Computed values

formula	case	functional	Co–S(ligand) Wiberg bond index	lowest Co–O(H2O) WBI	WBI_max(Co–OH₂)
[Co(S2O3)(H2O)5] dissolved in water	octahedral, quartet, ligand bound by 1 S; ligand, in any protonation state: thiosulfate	ωB97M-V/SMD//B3LYP-D4 with no outer waters	0.33	0.14	0.16